{"compound": "K6Cl5Br", "space_group": "P2/m", "method": "PBE", "K_0 [GPa]": 16}
{"compound": "ordered Cd0.2Hg0.8Te", "space_group": "No. 160", "method": "PET-MAD-S 1.6+D3(BJ) (machine-learned potential)", "K_0 [GPa]": 41}
{"compound": "Zn5CdS2Se4", "space_group": "No. 146", "method": "MACE-MPA-0 (machine-learned potential)", "K_0 [GPa]": 56}
{"compound": "Hg3Zn3Se3Te2S", "space_group": "No. 157", "method": "PET-OMAD-S (machine-learned potential)", "K_0 [GPa]": 52}